Calculated properties

tetragonal AgCdHf2 (P4/nmm, #129) was studied in r2SCAN, where its K0 equals 105 GPa.